Simulation summary

Compound  Space group  System  Method  Result
tetragonal tungsten silicide  -  (101)-oriented surface  r2SCAN+rVV10  surface energy per unit area 2.57 J/m^2
Mn2HF3  P2/m, no. 10  -  HSE06  dominant Raman peak frequency from the HSE06 hybrid functional 1092 1/cm; HSE06 differential Raman cross section per unit volume of the most intense peak above 50 cm⁻¹ 58.2 10⁻⁹ per cm and steradian; total Raman scattering efficiency above 50 cm⁻¹ (HSE06, LO modes excluded) 131.3 10⁻⁹ per cm and steradian; area of the most intense Raman band as a percentage of the total spectral area (HSE06) 44 %; highest zone-centre vibrational wavenumber from HSE06, excluding the LO shift 1325 1/cm
PtNaKTe  Pmmn, no. 59  -  r2SCAN  mass density 5.64 g cm⁻³; energy relative to competing phases 187 meV/atom; cohesive energy Ec 3.20 eV atom⁻¹
ordered Hg0.5Cd1.5InAsS2  Pmn21, no. 31  -  HSE06  volume 26.6 Å³ per atom